Calculated properties

AlBN2 (space group P-4m2), temperature: 300, grain: 20 by Boltzmann equation in r2SCAN → mean lattice thermal conductivity at 300 K by the Boltzmann equation in r2SCAN 92.61 W/(m K), lattice thermal conductivity in its worst direction at 300 K by the Boltzmann equation in r2SCAN 76.68 W/(m K), ratio of the best direction's lattice thermal conductivity to the worst's at 300 K by the Boltzmann equation in r2SCAN 1.31, mean width of the phonons, as a share of their frequency, at 300 K by the Boltzmann equation in r2SCAN 0.54 %, share of the lattice thermal conductivity that is tunnelling between modes at 300 K by the Boltzmann equation in r2SCAN 0.15 %, mean lattice thermal conductivity in r2SCAN at 300 K in grains of 20 nm 23.6 W/(m K)
Mg2HgCdZn2As4 (space group I41cd), temperature: 300 by Boltzmann equation in r2SCAN → mean lattice thermal conductivity at 300 K by the Boltzmann equation in r2SCAN 0.47 W/(m K), lattice thermal conductivity in its worst direction at 300 K by the Boltzmann equation in r2SCAN 0.41 W/(m K), ratio of the best direction's lattice thermal conductivity to the worst's at 300 K by the Boltzmann equation in r2SCAN 1.24, mean width of the phonons, as a share of their frequency, in r2SCAN at 300 K 5.3 %, share of the lattice thermal conductivity that is tunnelling between modes in r2SCAN at 300 K 56 %
SrOs3PtSb12 (space group R-3), temperature: 300 by Boltzmann equation in r2SCAN → mean lattice thermal conductivity at 300 K by the Boltzmann equation in r2SCAN 5.23 W/(m K), lattice thermal conductivity in its worst direction at 300 K by the Boltzmann equation in r2SCAN 4.99 W/(m K), ratio of the best direction's lattice thermal conductivity to the worst's at 300 K by the Boltzmann equation in r2SCAN 1.14, mean width of the phonons, as a share of their frequency, in r2SCAN at 300 K 0.6 %, share of the lattice thermal conductivity that is tunnelling between modes at 300 K by the Boltzmann equation in r2SCAN 2.91 %
Si1 Te3 Tl2 (space group P2₁/c), temperature: 300 by Boltzmann equation in r2SCAN+rVV10 → mean lattice thermal conductivity at 300 K by the Boltzmann equation in r2SCAN 0.28 W/(m K), lattice thermal conductivity in its worst direction at 300 K by the Boltzmann equation in r2SCAN 0.24 W/(m K), ratio of the best direction's lattice thermal conductivity to the worst's at 300 K by the Boltzmann equation in r2SCAN 1.29, mean width of the phonons, as a share of their frequency, at 300 K by the Boltzmann equation in r2SCAN 5.70 %, share of the lattice thermal conductivity that is tunnelling between modes at 300 K by the Boltzmann equation in r2SCAN 36.00 %
intermetallic TiAuTl (space group F4̄3m), temperature: 300 by Boltzmann equation in r2SCAN → mean lattice thermal conductivity at 300 K by the Boltzmann equation in r2SCAN 8.29 W/(m K), lattice thermal conductivity in its worst direction at 300 K by the Boltzmann equation in r2SCAN 8.29 W/(m K), ratio of the best direction's lattice thermal conductivity to the worst's at 300 K by the Boltzmann equation in r2SCAN 1.00, mean width of the phonons, as a share of their frequency, at 300 K by the Boltzmann equation in r2SCAN 1.20 %, share of the lattice thermal conductivity that is tunnelling between modes at 300 K by the Boltzmann equation in r2SCAN 1.00 %
Al2 Se1 Si1 (space group I4̄2d), temperature: 300, grain: 20 by Boltzmann equation in r2SCAN+rVV10 → mean lattice thermal conductivity at 300 K by the Boltzmann equation in r2SCAN 18.69 W/(m K), lattice thermal conductivity in its worst direction at 300 K by the Boltzmann equation in r2SCAN 17.89 W/(m K), ratio of the best direction's lattice thermal conductivity to the worst's at 300 K by the Boltzmann equation in r2SCAN 1.07, mean width of the phonons, as a share of their frequency, at 300 K by the Boltzmann equation in r2SCAN 0.79 %, share of the lattice thermal conductivity that is tunnelling between modes at 300 K by the Boltzmann equation in r2SCAN 0.77 %, mean lattice thermal conductivity in r2SCAN with dispersion forces at 300 K in grains of 20 nm 4.18 W/(m K)
KTlCdSe3 (space group Cc), temperature: 300 by Boltzmann equation in r2SCAN+rVV10 → mean lattice thermal conductivity at 300 K by the Boltzmann equation in r2SCAN 0.51 W/(m K), lattice thermal conductivity in its worst direction at 300 K by the Boltzmann equation in r2SCAN 0.29 W/(m K), ratio of the best direction's lattice thermal conductivity to the worst's at 300 K by the Boltzmann equation in r2SCAN 2.18, mean width of the phonons, as a share of their frequency, in r2SCAN with dispersion forces at 300 K 3.9 %, share of the lattice thermal conductivity that is tunnelling between modes in r2SCAN with dispersion forces at 300 K 32 %
ordered Mg₀.₂₅Cd₀.₅Zn₀.₂₅As (space group P2₁), temperature: 300 by Boltzmann equation in r2SCAN → mean lattice thermal conductivity at 300 K by the Boltzmann equation in r2SCAN 1.53 W/(m K), lattice thermal conductivity in its worst direction at 300 K by the Boltzmann equation in r2SCAN 1.32 W/(m K), ratio of the best direction's lattice thermal conductivity to the worst's at 300 K by the Boltzmann equation in r2SCAN 1.33, mean width of the phonons, as a share of their frequency, at 300 K by the Boltzmann equation in r2SCAN 3.27 %, share of the lattice thermal conductivity that is tunnelling between modes at 300 K by the Boltzmann equation in r2SCAN 10.19 %
Nd₇Mn₉O₂₈ (neodymium manganese oxide) (space group Pm), temperature: 300 by Boltzmann equation in r2SCAN (remark: without scattering by spins) → mean lattice thermal conductivity at 300 K by the Boltzmann equation in r2SCAN 3.93 W/(m K), lattice thermal conductivity in its worst direction at 300 K by the Boltzmann equation in r2SCAN 3.53 W/(m K), ratio of the best direction's lattice thermal conductivity to the worst's at 300 K by the Boltzmann equation in r2SCAN 1.26
vanadium monoxide (VO) (space group Pbcm), temperature: 300, grain: 20 by Boltzmann equation in r2SCAN (remark: without scattering by spins) → mean lattice thermal conductivity at 300 K by the Boltzmann equation in r2SCAN 38.69 W/(m K), lattice thermal conductivity in its worst direction at 300 K by the Boltzmann equation in r2SCAN 33.16 W/(m K), ratio of the best direction's lattice thermal conductivity to the worst's at 300 K by the Boltzmann equation in r2SCAN 1.47, mean lattice thermal conductivity in r2SCAN at 300 K in grains of 20 nm 9.8 W/(m K)
GeAsTe (space group Pnna), temperature: 300 by Boltzmann equation in r2SCAN+rVV10 → mean lattice thermal conductivity at 300 K by the Boltzmann equation in r2SCAN 2.37 W/(m K), lattice thermal conductivity in its worst direction at 300 K by the Boltzmann equation in r2SCAN 0.54 W/(m K), ratio of the best direction's lattice thermal conductivity to the worst's at 300 K by the Boltzmann equation in r2SCAN 6.15, mean width of the phonons, as a share of their frequency, at 300 K by the Boltzmann equation in r2SCAN 0.84 %, share of the lattice thermal conductivity that is tunnelling between modes at 300 K by the Boltzmann equation in r2SCAN 3.51 %
EuTa2WS6 (space group P-6), temperature: 300 by Boltzmann equation in r2SCAN (remark: without scattering by spins) → mean lattice thermal conductivity at 300 K by the Boltzmann equation in r2SCAN 12.77 W/(m K), lattice thermal conductivity in r2SCAN at 300 K in the worst direction 4.09 W/(m K), ratio of the lattice thermal conductivity in r2SCAN at 300 K in the best direction to that in the worst 4.2
Si16BC14N (space group Pmm2), temperature: 300, grain: 20 by Boltzmann equation in r2SCAN → mean lattice thermal conductivity at 300 K by the Boltzmann equation in r2SCAN 266.11 W/(m K), lattice thermal conductivity in its worst direction at 300 K by the Boltzmann equation in r2SCAN 255.69 W/(m K), ratio of the best direction's lattice thermal conductivity to the worst's at 300 K by the Boltzmann equation in r2SCAN 1.06, mean width of the phonons, as a share of their frequency, at 300 K by the Boltzmann equation in r2SCAN 0.16 %, mean lattice thermal conductivity in r2SCAN at 300 K in grains of 20 nm 25.6 W/(m K)
Ge2 Pb1 Sn1 Te4 (space group R3m), temperature: 300 by Boltzmann equation in r2SCAN+rVV10 → mean lattice thermal conductivity at 300 K by the Boltzmann equation in r2SCAN 1.03 W/(m K), lattice thermal conductivity in its worst direction at 300 K by the Boltzmann equation in r2SCAN 0.77 W/(m K), ratio of the best direction's lattice thermal conductivity to the worst's at 300 K by the Boltzmann equation in r2SCAN 1.51, mean width of the phonons, as a share of their frequency, at 300 K by the Boltzmann equation in r2SCAN 3.88 %, share of the lattice thermal conductivity that is tunnelling between modes at 300 K by the Boltzmann equation in r2SCAN 22.60 %
chalcopyrite zinc germanium nitride, temperature: 300 by Boltzmann equation in r2SCAN → mean lattice thermal conductivity at 300 K by the Boltzmann equation in r2SCAN 64.13 W/(m K), lattice thermal conductivity in its worst direction at 300 K by the Boltzmann equation in r2SCAN 61.56 W/(m K), ratio of the best direction's lattice thermal conductivity to the worst's at 300 K by the Boltzmann equation in r2SCAN 1.13, mean width of the phonons, as a share of their frequency, at 300 K by the Boltzmann equation in r2SCAN 0.65 %, share of the lattice thermal conductivity that is tunnelling between modes at 300 K by the Boltzmann equation in r2SCAN 0.51 %
Ga₂SnTe (gallium tin telluride) (space group I4̄2d), temperature: 300 by Boltzmann equation in r2SCAN+rVV10 → mean lattice thermal conductivity at 300 K by the Boltzmann equation in r2SCAN 9.01 W/(m K), lattice thermal conductivity in its worst direction at 300 K by the Boltzmann equation in r2SCAN 8.28 W/(m K), ratio of the best direction's lattice thermal conductivity to the worst's at 300 K by the Boltzmann equation in r2SCAN 1.13, mean width of the phonons, as a share of their frequency, at 300 K by the Boltzmann equation in r2SCAN 1.20 %, share of the lattice thermal conductivity that is tunnelling between modes at 300 K by the Boltzmann equation in r2SCAN 1.00 %
As4 Cs4 Si1 Ti1 (space group I222), temperature: 300 by Boltzmann equation in r2SCAN → mean lattice thermal conductivity at 300 K by the Boltzmann equation in r2SCAN 0.64 W/(m K), lattice thermal conductivity in its worst direction at 300 K by the Boltzmann equation in r2SCAN 0.25 W/(m K), ratio of the best direction's lattice thermal conductivity to the worst's at 300 K by the Boltzmann equation in r2SCAN 5.20, mean width of the phonons, as a share of their frequency, at 300 K by the Boltzmann equation in r2SCAN 4.65 %, share of the lattice thermal conductivity that is tunnelling between modes at 300 K by the Boltzmann equation in r2SCAN 15.43 %
SLAO (SrLaAlO₄) (space group P2₁/c), temperature: 300 by Boltzmann equation in r2SCAN → mean lattice thermal conductivity at 300 K by the Boltzmann equation in r2SCAN 2.53 W/(m K), lattice thermal conductivity in its worst direction at 300 K by the Boltzmann equation in r2SCAN 2.14 W/(m K), ratio of the best direction's lattice thermal conductivity to the worst's at 300 K by the Boltzmann equation in r2SCAN 1.37, mean width of the phonons, as a share of their frequency, in r2SCAN at 300 K 3.0 %, share of the lattice thermal conductivity that is tunnelling between modes in r2SCAN at 300 K 20 %; vs experimental value: SrLaAlO4 (I4/mmm): thermal conductivity = 6.1 W/(m K) (single crystal, Yb-doped laser crystal)
CuIn5Te8 (space group I-4m2), temperature: 300 by Boltzmann equation in r2SCAN+rVV10 → mean lattice thermal conductivity at 300 K by the Boltzmann equation in r2SCAN 3.00 W/(m K), lattice thermal conductivity in its worst direction at 300 K by the Boltzmann equation in r2SCAN 2.99 W/(m K), ratio of the best direction's lattice thermal conductivity to the worst's at 300 K by the Boltzmann equation in r2SCAN 1.01, mean width of the phonons, as a share of their frequency, at 300 K by the Boltzmann equation in r2SCAN 1.29 %, share of the lattice thermal conductivity that is tunnelling between modes at 300 K by the Boltzmann equation in r2SCAN 2.54 %
beta-HfB₂O₅, temperature: 300 by Boltzmann equation in r2SCAN → mean lattice thermal conductivity at 300 K by the Boltzmann equation in r2SCAN 13.18 W/(m K), lattice thermal conductivity in r2SCAN at 300 K in the worst direction 11.8 W/(m K), ratio of the best direction's lattice thermal conductivity to the worst's at 300 K by the Boltzmann equation in r2SCAN 1.34, mean width of the phonons, as a share of their frequency, at 300 K by the Boltzmann equation in r2SCAN 0.87 %, share of the lattice thermal conductivity that is tunnelling between modes at 300 K by the Boltzmann equation in r2SCAN 3.52 %
Bi1 Ge1 In1 Sn1 Te6 (space group R3), temperature: 300 by Boltzmann equation in r2SCAN+rVV10 → mean lattice thermal conductivity at 300 K by the Boltzmann equation in r2SCAN 1.46 W/(m K), lattice thermal conductivity in its worst direction at 300 K by the Boltzmann equation in r2SCAN 0.73 W/(m K), ratio of the best direction's lattice thermal conductivity to the worst's at 300 K by the Boltzmann equation in r2SCAN 2.51, mean width of the phonons, as a share of their frequency, at 300 K by the Boltzmann equation in r2SCAN 2.67 %, share of the lattice thermal conductivity that is tunnelling between modes at 300 K by the Boltzmann equation in r2SCAN 5.82 %
Cd7 In3 Rb3 Sb13 Tl1 (space group Cm), temperature: 300 by Boltzmann equation in r2SCAN+rVV10 → mean lattice thermal conductivity at 300 K by the Boltzmann equation in r2SCAN 0.35 W/(m K), lattice thermal conductivity in its worst direction at 300 K by the Boltzmann equation in r2SCAN 0.33 W/(m K), ratio of the best direction's lattice thermal conductivity to the worst's at 300 K by the Boltzmann equation in r2SCAN 1.10, mean width of the phonons, as a share of their frequency, in r2SCAN with dispersion forces at 300 K 5.1 %
HgAs4 (space group P212121), temperature: 300 by Boltzmann equation in r2SCAN → mean lattice thermal conductivity at 300 K by the Boltzmann equation in r2SCAN 0.65 W/(m K), lattice thermal conductivity in its worst direction at 300 K by the Boltzmann equation in r2SCAN 0.57 W/(m K), ratio of the best direction's lattice thermal conductivity to the worst's at 300 K by the Boltzmann equation in r2SCAN 1.31, mean width of the phonons, as a share of their frequency, at 300 K by the Boltzmann equation in r2SCAN 1.88 %, share of the lattice thermal conductivity that is tunnelling between modes at 300 K by the Boltzmann equation in r2SCAN 9.58 %
NaAgSb₂ (sodium silver antimonide) (space group Pna2₁), temperature: 300 by Boltzmann equation in r2SCAN → mean lattice thermal conductivity at 300 K by the Boltzmann equation in r2SCAN 0.89 W/(m K), lattice thermal conductivity in its worst direction at 300 K by the Boltzmann equation in r2SCAN 0.76 W/(m K), ratio of the best direction's lattice thermal conductivity to the worst's at 300 K by the Boltzmann equation in r2SCAN 1.44, mean width of the phonons, as a share of their frequency, at 300 K by the Boltzmann equation in r2SCAN 4.86 %, share of the lattice thermal conductivity that is tunnelling between modes at 300 K by the Boltzmann equation in r2SCAN 13.24 %
AuGaO₂ (gold gallium oxide) (space group R3̄m), temperature: 300 by Boltzmann equation in r2SCAN → mean lattice thermal conductivity at 300 K by the Boltzmann equation in r2SCAN 22.71 W/(m K), lattice thermal conductivity in its worst direction at 300 K by the Boltzmann equation in r2SCAN 20.09 W/(m K), ratio of the best direction's lattice thermal conductivity to the worst's at 300 K by the Boltzmann equation in r2SCAN 1.39, mean width of the phonons, as a share of their frequency, at 300 K by the Boltzmann equation in r2SCAN 1.39 %, share of the lattice thermal conductivity that is tunnelling between modes at 300 K by the Boltzmann equation in r2SCAN 0.71 %
ordered Li₃HfZr₂.₅Ti₀.₅Ni₄In₃Pb (space group Cm), temperature: 300 by Boltzmann equation in r2SCAN → mean lattice thermal conductivity at 300 K by the Boltzmann equation in r2SCAN 4.18 W/(m K), lattice thermal conductivity in its worst direction at 300 K by the Boltzmann equation in r2SCAN 3.54 W/(m K), ratio of the best direction's lattice thermal conductivity to the worst's at 300 K by the Boltzmann equation in r2SCAN 1.43, mean width of the phonons, as a share of their frequency, at 300 K by the Boltzmann equation in r2SCAN 0.60 %, share of the lattice thermal conductivity that is tunnelling between modes at 300 K by the Boltzmann equation in r2SCAN 5.32 %
BeAlB (beryllium aluminum boride) (space group F4̄3m), temperature: 300, grain: 1 by Boltzmann equation in r2SCAN (remark: without scattering by electrons) → mean lattice thermal conductivity at 300 K by the Boltzmann equation in r2SCAN 29.23 W/(m K), lattice thermal conductivity in its worst direction at 300 K by the Boltzmann equation in r2SCAN 29.23 W/(m K), ratio of the best direction's lattice thermal conductivity to the worst's at 300 K by the Boltzmann equation in r2SCAN 1.00, mean lattice thermal conductivity in grains of 1 nm at 300 K by the Boltzmann equation in r2SCAN 1.92 W/(m K)
ScIn₂Ga₃O₉ (scandium indium gallium oxide) (space group P6₃cm), temperature: 300 by Boltzmann equation in r2SCAN → mean lattice thermal conductivity at 300 K by the Boltzmann equation in r2SCAN 10.98 W/(m K), lattice thermal conductivity in r2SCAN at 300 K in the worst direction 9.90 W/(m K), ratio of the best direction's lattice thermal conductivity to the worst's at 300 K by the Boltzmann equation in r2SCAN 1.31, mean width of the phonons, as a share of their frequency, at 300 K by the Boltzmann equation in r2SCAN 1.75 %, share of the lattice thermal conductivity that is tunnelling between modes at 300 K by the Boltzmann equation in r2SCAN 6.06 %
Ag₂MgSnTe₄ (silver magnesium tin telluride) (space group I4̄2m), temperature: 300 by Boltzmann equation in r2SCAN → mean lattice thermal conductivity at 300 K by the Boltzmann equation in r2SCAN 1.24 W/(m K), lattice thermal conductivity in its worst direction at 300 K by the Boltzmann equation in r2SCAN 1.04 W/(m K), ratio of the best direction's lattice thermal conductivity to the worst's at 300 K by the Boltzmann equation in r2SCAN 1.29, mean width of the phonons, as a share of their frequency, in r2SCAN at 300 K 4.5 %, share of the lattice thermal conductivity that is tunnelling between modes at 300 K by the Boltzmann equation in r2SCAN 6.94 %
Ba3Au2Al2O5 (space group I213), temperature: 300 by Boltzmann equation in r2SCAN → mean lattice thermal conductivity at 300 K by the Boltzmann equation in r2SCAN 1.06 W/(m K), lattice thermal conductivity in its worst direction at 300 K by the Boltzmann equation in r2SCAN 1.06 W/(m K), ratio of the best direction's lattice thermal conductivity to the worst's at 300 K by the Boltzmann equation in r2SCAN 1.00, mean width of the phonons, as a share of their frequency, in r2SCAN at 300 K 2.2 %, share of the lattice thermal conductivity that is tunnelling between modes at 300 K by the Boltzmann equation in r2SCAN 24.00 %
ZnAl2GeN4 (space group Pmn21), temperature: 300 by Boltzmann equation in r2SCAN → mean lattice thermal conductivity at 300 K by the Boltzmann equation in r2SCAN 72.20 W/(m K), lattice thermal conductivity in r2SCAN at 300 K in the worst direction 64.0 W/(m K), ratio of the best direction's lattice thermal conductivity to the worst's at 300 K by the Boltzmann equation in r2SCAN 1.20, mean width of the phonons, as a share of their frequency, at 300 K by the Boltzmann equation in r2SCAN 0.44 %, share of the lattice thermal conductivity that is tunnelling between modes at 300 K by the Boltzmann equation in r2SCAN 0.23 %
tristrontium tungstate (Sr₃WO₆) (space group P2₁/c), temperature: 300 by Boltzmann equation in r2SCAN → mean lattice thermal conductivity at 300 K by the Boltzmann equation in r2SCAN 1.46 W/(m K), lattice thermal conductivity in its worst direction at 300 K by the Boltzmann equation in r2SCAN 1.35 W/(m K), ratio of the best direction's lattice thermal conductivity to the worst's at 300 K by the Boltzmann equation in r2SCAN 1.16, mean width of the phonons, as a share of their frequency, in r2SCAN at 300 K 4.3 %, share of the lattice thermal conductivity that is tunnelling between modes in r2SCAN at 300 K 37 %